diamond cubic silicon, yttrium interstitial (Y_i), charge +1, spin 1, about C3v symmetry, nucleus: Si with 4 Si at 2.34 to 2.36 Å, 4.55 Å from the atom with the most spin, mean of 6 alike by HSE06 hybrid DFT (remark: the ground state is unsure) → Voronoi spin population of the atom 0.011 electrons, integrated s spin density inside the atomic PAW sphere 0.003 electrons, d-projected spin magnetization within the atom's PAW sphere 0.001 electrons
beta-silicon nitride, oxygen–phosphorus defect pair (ON–PSi), charge -1, spin 1/2, on the N site with 3 Si at a mean 1.73 Å, about C1 symmetry, nucleus: Si with 4 N at 1.73 to 1.76 Å, 2.99 Å from the atom with the most spin by r2SCAN on HSE06 geometries (remark: this charge is never the stable one) → Voronoi spin population of the atom 0.008 electrons
α-quartz silica, fluorine–vacancy defect pair (FO–VSi), charge 0, spin 1/2, about C1 symmetry, nucleus: F with 1 Si at 1.58 Å, part of the defect, 3.15 Å from the atom with the most spin by HSE06 hybrid DFT → Voronoi spin population of the atom -0.001 electrons
monoclinic hafnium oxide in P21/c, #14, zirconium substituting for hafnium (ZrHf), charge -1, spin 1/2, about C1 symmetry, nucleus: Hf with 7 O at 2.05 to 2.25 Å, 5.77 Å from the atom with the most spin by PBEsol on HSE06 geometries → Voronoi spin population of the atom 0.009 electrons
4H-SiC in P63mc, N on C's site next to a vacancy of C, 4H polytype, charge 0, spin 1/2, on the hexagonal site of C and the quasi-cubic site of C, about Cs symmetry, nucleus: Si with 4 C at 1.88 to 1.91 Å, 3.11 Å from the atom with the most spin, mean of 2 alike by HSE06 hybrid DFT → Voronoi spin population of the atom 0.006 electrons, integrated s spin density inside the atomic PAW sphere 0.001 electrons, atomic p spin population ρ_p (PAW sphere) 0.002 electrons, d-projected spin magnetization within the atom's PAW sphere 0.001 electrons